DFT results

A chemically disordered alloy of Nb0.5Ti0.5C [#225] was studied in r2SCAN, where its E_f equals -0.84 eV/atom. TlSeO2F [#11] was studied in r2SCAN+rVV10, where its monolayer electron affinity equals 2.43 eV, its monolayer thickness between outermost atomic centers equals 4.95 Å, its interlayer d-spacing of the bulk equals 6.81 Å and its minimum interatomic separation between neighbouring layers equals 3.03 Å. SnTiSe4 [#10] was studied in r2SCAN+rVV10, where its calculated 1L band gap equals 0.00 eV. Within r2SCAN with HSE06 band edges, substitutional N on the O site (NO) in LiNbO3-type zinc metagermanate (optimal growth conditions for forming the defect) is found to have a ΔEf(q = 0) with the Fermi energy at the VBM of 2.74 eV and a ΔEf(q = -1) with the Fermi energy at the VBM of 4.97 eV. Within r2SCAN with HSE06 band edges, substitutional S on the O site (SO) in laurionite-type lead iodide hydroxide (in equilibrium with the host's decomposition products) is found to have a ΔEf(q = +4) with the Fermi energy at the VBM of 0.39 eV, a ΔEf(q = +3) with the Fermi energy at the VBM of 0.41 eV, a ΔEf(q = +2) with the Fermi energy at the VBM of 0.27 eV, a ΔEf(q = +1) with the Fermi energy at the VBM of 0.84 eV, a ΔEf(q = 0) with the Fermi energy at the VBM of 1.44 eV and a ΔEf(q = -1) with the Fermi energy at the VBM of 5.09 eV. hexagonal Ge2Sb2Te5 [P-3m1] was studied in r2SCAN+rVV10, where its first-neighbor distance r(Ge–Te) equals 2.81 Å and its first-neighbor distance r(Sb–Te) equals 2.99 Å. Within r2SCAN, the (001) surface plane of Ba9Ge4O [#87] (top layer Ba9Ge4O, then Ba9Ge4O) is found to have a vertical relaxation of surface oxygen (negative towards the centre of the slab) of -0.23 Å and a vertical relaxation of surface germanium (negative towards the centre of the slab) of -0.22 Å. Within r2SCAN with HSE06 band edges, substitutional Li on the Be site (LiBe) in Be2ZnS3 [#43] (Wyckoff position 8a at (0, 0, 0.5), chemical potentials most favourable to the defect) (remark: further charges may be stable) is found to have a formation energy with the Fermi level at midgap of -0.26 eV. Within HSE06, substitutional Mg on the Al site (MgAl) in Al2Si2O7 [#15] (remark: further charges may be stable) is found to have an acceptor level (0/−1) above Ev of 1.25 eV and an acceptor level (0/−1) below Ec of 5.94 eV. Within r2SCAN+rVV10, the (11-20) surface plane of Ba3N [#193] (top layer Ba, then 2 Ba) is found to have a vertical relaxation of surface barium (negative towards the centre of the slab) of -0.10 Å. Substitutional C on the P site (CP) in ZnSr2P2 [#36] (4a site at (0, 0.17, 0.72)) was studied in r2SCAN+rVV10 with HSE06 band edges, where its full width at half maximum of the emission band at 300 K for electron capture at charge 0 equals 0.33 eV. The (010) surface plane of lanthanum cuprate [#64] (top layer O, then La) was studied in r2SCAN, where its local magnetic moment of the topmost Cu atoms equals 0.51 μ_B. A neutral vacant Ca site (VCa) in Zn3Cu9Ca2 [#21] (under calcium-rich conditions) was studied in r2SCAN, where its formation energy before geometry optimization equals 2.60 eV and its total moment difference (final − initial) equals 0.0 μ_B. The (001) surface plane of SrBa3S4 [#123] (top layer SrS, then BaS, from the bulk band edges) was studied in r2SCAN+rVV10, where its E_vac − E_CBM equals 2.59 eV. The (001) surface plane of Sn7La3 [#65] (top layer 5 Sn, then La3Sn2 and, on the other side, top layer La3Sn2, then 5 Sn) was studied in r2SCAN, where its average surface energy equals 0.90 J/m2 and its average of the principal surface stresses (mean of both faces, tension positive) equals 0.7 N/m. Within HSE06, the (001) surface plane of PtAgTeO6 [#15] (top layer 3 O, then PtTe, from the bulk band edges) is found to have an ionization potential of 9.06 eV.